DFT results

According to HSE06, tetragonal Ba2YAgO4 in P4/mmm, no. 123 has a formation energy from the elements of -2.51 eV/atom.
At the LDA level, Hg2Zn3Se2Te3 in R3m shows a formation energy from the elements of -0.35 eV/atom.
According to MACE-MPA-0 (machine-learned potential), BaSrSi4 in F-43m has a formation energy from the elements of -0.16 eV/atom.
At the HSE06 level, cubic Co3PtSi8 in Pm-3m, no. 221 shows a formation energy from the elements of -0.37 eV/atom.
According to rev-vdW-DF2, monoclinic Ba2Ca2SiGeS8 in Pm, no. 6 has a formation energy from the elements of -1.65 eV/atom.
At the LAK level, LiAgAlGaS4 in I-4 shows a formation energy from the elements of -1.12 eV/atom.
According to revTPSS, tetragonal Cu3Ni in I4/mmm, no. 139 has a formation energy from the elements of 0.02 eV/atom.
At the MACE-MPA-0 (machine-learned potential) level, BaSr2As2 in P-3m1 shows a formation energy from the elements of -1.12 eV/atom.
According to N12, orthorhombic NaCd2GaSe2S2 in Fmm2, no. 42 (remark: doubtful: it includes the strain energy of another functional's geometry) has a formation energy from the elements of -0.69 eV/atom.
According to HSE06, orthorhombic Ta2WMoN4 in Amm2, no. 38 (remark: doubtful: it includes the strain energy of another functional's geometry) has a formation energy from the elements of -0.73 eV/atom.
According to r²SCAN, monoclinic CdSnZn2Te4 in C2/m, no. 12 has a formation energy from the elements of -0.29 eV/atom.
According to RPA@r²SCAN, rhombohedral Hf2PSe2 in R-3m, no. 166 has a formation energy from the elements of -1.40 eV/atom.
According to optB86b-vdW, orthorhombic HfZr3C2N2 in Pmmm, no. 47 (remark: doubtful: it includes the strain energy of another functional's geometry) has a formation energy from the elements of -1.55 eV/atom.
According to PBEsol, BaMg2AgGa in I4mm (remark: doubtful: it relaxed to a cell whose proportions differ from the given one's by over 8%) has a formation energy from the elements of -0.27 eV/atom.
At the LDA level, hexagonal ReTe2 in P63/mmc, no. 194 shows a formation energy from the elements of 0.19 eV/atom.
According to BEEF-vdW, trigonal Sn3Se4Te2 in P-3m1, no. 164 has a formation energy from the elements of -0.23 eV/atom.
According to r²SCAN, cubic Y3ScO in Pm-3m, no. 221 has a formation energy from the elements of -1.22 eV/atom.
At the PBEsol level, tetragonal BeZnSnPbAs4 in I-4, no. 82 shows a formation energy from the elements of -0.07 eV/atom.
According to MACE-MPA-0 (machine-learned potential), tetragonal W4Rh in I4/mmm, no. 139 has a formation energy from the elements of 0.14 eV/atom.
At the HSE06 level, tetragonal Pd5AgTe in P4/mmm, no. 123 shows a formation energy from the elements of -0.33 eV/atom.
At the HSE06 level, orthorhombic LiLu2O3H in Immm, no. 71 shows a formation energy from the elements of -2.63 eV/atom.
According to PBEsol, trigonal HgMn3Se3Te in P3m1, no. 156 (remark: not the ground state) has a formation energy from the elements of -0.12 eV/atom.
At the HSE06 level, rhombohedral BaNiCu2 in R-3m, no. 166 (remark: doubtful: it includes the strain energy of another functional's geometry) shows a formation energy from the elements of 0.03 eV/atom.
At the SG4 level, rhombohedral Mg7S3SeTe3 in R3m, no. 160 (remark: doubtful: it includes the strain energy of another functional's geometry) shows a formation energy from the elements of -0.99 eV/atom.